First-principles data

DFT (LDA) gives Ca₅Ti₄O₁₃ (Ruddlesden-Popper) (at zero stress) (remark: not checked against measurements) an energy relative to 4 perovskite CaTiO3 + 1 rock-salt CaO of 145.1 meV per formula unit.